DFT results

## SiO2 glass, one NO molecule, at the migration bottleneck of one glass model, inside a ring with 8 Si and 8 O members, centred 2.04 Å from the nearest atom before gas insertion, tightest contact 2.47 Å from guest N to host O
r2SCAN+rVV10 results
remark: not checked against measurements; a learned potential made the glass; the search can miss sites where the gas takes an electron or reacts
barrier to permeation (highest point of the easiest path through the glass, relative to the free gas): 0.60 eV
barrier to diffusion (highest point of the easiest path through the glass, relative to the lowest site): 0.97 eV
zero-point correction to the barrier to permeation: 0.05 eV

## zinc blende ZnO with Na on 16.7% of the cation sites and Al on 16.7% of the cation sites, stress-free, one quasi-random Zn32Na8Al8O48 cell
r2SCAN results
remark: not checked against measurements
lattice constant a: 4.573 Å

## diamond (carbon), defect pair of interstitial C and H at an interstitial site, spin-1/2 center with charge 0, near-Cs symmetry
PBEsol on HSE06 geometries results
net spin on all the C atoms: 1.00 electrons
net spin on all the H atoms: 0.00 electrons

## Rb3Cu8S6 [C2/m, #12], relaxed using the r2SCAN functional, b the shortest axis and a the longest
PBEsol results
mean Fermi velocity: 2.27 ×10⁵ m/s

## OH⁻ attack on SiH(SiH3)2–Br (molecular model of silicon after a halogen etch) in water with rupture of the Si–Br bond, reactants plus 3 explicit H2O, etchant conc. 1 M, direct non-adduct route
r2SCAN-D4/SMD//B3LYP-D4 results
remark: this method missed its lab check; no saddle was found, so a constrained structure stands in for it
Gibbs energy of the transition state relative to the separated reactants (Si-O forms, Si-Br breaks and H transfer, 25 °C): 35.3 kJ/mol

## O vacancy in a sandwich of amorphous HfO2 between Ti3AlC(001) electrodes, mixed Al/Hf site (1 Al, 2 Hf), 1.8 Å from the electrode's outermost plane at interface 1, 7.2×10¹³ cm⁻²
HSE06 results
remark: one site in one model; run without spin
number of Bader electrons that the electrode gains from the defect: 1.03

## clean Ru(0001) surface, tetrakis(dimethylamido)hafnium adsorbed on a full inhibitor layer of iodoethane (bound by EtI → C2H4* + I* + ½ H2; 2.5 per nm²), surface cell area 1.57 nm²
transition-state theory on rev-vdW-DF2//r2SCAN+rVV10 results
remark: not checked against measurements; with estimated vibrations
Arrhenius activation energy of molecular desorption (250 °C): 0.70 eV
log10 of the rate constant of molecular desorption in s⁻¹ (150 °C): 10.8
log10 of the rate constant of molecular desorption in s⁻¹ (250 °C): 12.4

## clean monoclinic HfO2(-111) surface, surface Hf atom (bonded to 6 O, and to O of the adsorbate; 1.3 Å below the adsorbate-free surface's top heavy atom; one of 2 alike) beside reacted acetylacetone (enol) (split into C5H7O2 (on Hf) and H (on O)), areal coverage of 0.76 per square nanometer
r2SCAN+rVV10 results
remark: other products may be lower
shortest bond length Hf-O: 2.07 Å
longest bond length Hf-O: 2.24 Å
bond length Hf-O (to the adsorbate): 2.09 Å

## Si at the Σ11(113)[1-10] STGB in bcc Mo, substitutional solute on the Mo site, 3.04 atoms nm⁻²
r2SCAN results
shortest Si-Mo distance: 2.49 Å
Bader charge of the Si solute: -0.62 e
expansion normal to the boundary, relative to the clean one: -0.18 Å

## N dangling bond bonded to three Ga, close to the interface of SiO2 on polar Al0.25Ga0.75N faces, in Al0.25Ga0.75N at a distance of 1.1 Å from its N-face (000-1) interface with SiO2 (no. 2), Fermi level at the top of the Al0.25Ga0.75N valence band, taking molecular H2 as the reference
HISS results
remark: one site in one model; the defect moves or rebonds away from this site; not converged with the cell's size; not checked against measurements
formation energy from the H-passivated site (charge +1): 0.51 eV

## a-InGaO (In:Ga = 3:1), O atom (bonded to 4 In; 3.43 Å from the defect) at an O vacancy (charge +2; the missing O was bonded to 3 In and 1 Ga; nearest metals Ga at 1.9 Å, In at 2.3 Å, In at 2.5 Å, In at 2.5 Å and In at 3.4 Å)
HSE06 on r2SCAN geometries results
remark: such values missed their lab check; a learned potential made the glass; includes a lasting rearrangement of the glass
quadrupole coupling C_Q of ¹⁷O: 2.91 MHz

## an isolated pair of neutral Mg and Ir atoms, lowest electronic state found
scalar-relativistic r2SCAN results
highest occupied orbital energy (0.6 Å apart): -5.09 eV
highest occupied orbital energy (0.7 Å apart): -4.78 eV
highest occupied orbital energy (0.8 Å apart): -4.30 eV
highest occupied orbital energy (0.9 Å apart): -3.83 eV
highest occupied orbital energy (1 Å apart): -3.63 eV
highest occupied orbital energy (1.1 Å apart): -3.55 eV

## freestanding (100)-oriented monoclinic ZrO2 (P21/c) thin film with a thickness of 6 cation layers, 1 HCl(ads) per side per cell, cell area 28 Å²
LDA on r2SCAN+rVV10 geometries results
remark: not checked against measurements
surface energy (mean of both faces, relative to the crystal and free HCl at 0 K): 0.57 J/m²
energy relative to the bulk monoclinic (P21/c) phase and free HCl at 0 K: 164.7 meV per cation
energy change from the bare film (per HCl taken up, negative if favorable): -2.154 eV

## a 5-atom Ag cluster on Cu(100), unreacted with the surface
PBEsol results
remark: the same calculation in r2SCAN+rVV10 missed its lab check; a larger cell may hold a lower, longer shape
energy of the heaped or upright form less the flat-lying form: 0.64 eV

## gas-phase dissociative electron attachment e⁻ + C6H5F → C6H4F⁻ (SMILES Fc1[c]cccc1) + H, parent molecule: fluorobenzene
B2GP-PLYP-D3(BJ)//ωB97X-D3(BJ) results
remark: not checked against measurements
thermochemical threshold energy at 0 K: 3.17 eV

## wurtzite AlN with Zn on 8.33% of the cation sites and Si on 8.33% of the cation sites, (0001) film at -1% biaxial strain, one quasi-random Al40Zn4Si4N48 cell
PBEsol results
remark: the same calculation in r2SCAN+rVV10 missed its lab check
electromechanical coupling kt²: 4.7 %

## bct indium metal
r2SCAN + Boltzmann transport with electron-phonon scattering results
phonon-limited resistivity at 295 K (along a): 9.81 μΩ cm
phonon-limited resistivity at 295 K (along c): 10.5 μΩ cm
phonon-limited resistivity at 295 K (from the conductivity's mean over directions): 10.0 μΩ cm
electron mean free path at 295 K, as ρλ over the phonon-limited resistivity: 7.37 nm

## Sb-doped Ge (Fd-3m, 8.1×10²⁰ cm⁻³, 1.85 at.% substitutional Sb), periodic array of neutral dopants, at the undoped r2SCAN lattice, conduction band edge taken at L
r2SCAN results
remark: not checked against measurements
change from spin-orbit coupling in the Fermi level's depth in the band (undoped host with as many electrons in rigid bands): 0.000 eV

## the reaction Al(N(CH3)2)(MeCp)* → Al(MeCp)* + N(CH3)2* on Al/Sc-terminated Al3Sc(111)
harmonic transition-state theory on r2SCAN+rVV10//rev-vdW-DF2 results
remark: the same calculation in rev-vdW-DF2 missed its lab check on barriers
log10 of the forward rate constant in s⁻¹ (200 °C): 5.6
log10 of the forward rate constant in s⁻¹ (300 °C): 7.0
log10 of the forward rate constant in s⁻¹ (400 °C): 8.0
log10 of the backward rate constant in s⁻¹ (300 °C, per site at unit coverages): 7.6

## gas-phase ion-pair formation e⁻ + GaHMe2 → GaMe2⁺ + H⁻ + e⁻
CCSD(T)//ωB97X-D3(BJ) results
remark: not checked against measurements
thermochemical threshold energy at 0 K: 8.69 eV

## niobium disilicide [P6422, #181], (0001) face
optB88-vdW//rev-vdW-DF2 results
remark: not checked against measurements
work function: 4.30 eV
measured: NbSi2 (P6222): work function 4.34 eV

## bare Pnma-NiSi(010) (shortest cell edge along b), surface Si atom (bonded to 4 Ni and Si, and to O of the adsorbate; 0.1 Å above the adsorbate-free surface's top heavy atom; one of 2 alike) beside intact adsorbed O3, areal coverage of 0.89 per square nanometer
PBEsol ΔSCF on r2SCAN+rVV10 geometries results
remark: its lab check passed, but had no case like this; the thin slab distorts; the surface is metastable, as it has a lower form; at best metastable, as a reacted form is lower
core-level Si 2p3/2 binding energy (from the Fermi level, calibrated to one measured line): 99.84 eV
core-level Si 2p3/2 binding-energy shift (relative to the substrate's own line): 0.08 eV

## reaction Ru(Me-amd)2(CO)2(g) + SiH3N(CH3)2(g) → RuSi(s) + 2 CH3NCCH2(g) + CH3NCH2(g) + 2 HCN(g) + 2 CO(g) + 5 H2(g), Me-amd: N,N'-dimethylacetamidinate
r2SCAN+rVV10//rev-vdW-DF2 results
remark: this method missed its lab check, putting depositions too far uphill
electronic reaction energy: 9.91 eV
reaction free energy with each gas at 1 bar (200 °C): 1.90 eV
reaction free energy with each gas at 1 bar (300 °C): 0.51 eV
reaction free energy with each gas at 1 bar (400 °C): -0.89 eV

## hydrogenated amorphous silicon nitride (a-SiN:H, 20 at.% H, Si44N62H26 supercell), one CH4 molecule, most stable location in one simulation box, center-to-nearest-atom distance in undisturbed glass: 2.1 Å, shortest H···H contact: 1.76 Å
r2SCAN+rVV10 results
remark: not checked against measurements; the glass is a bond-switching model
solution energy (from the free gas, negative if bound): 0.29 eV
zero-point correction to the solution energy: 0.10 eV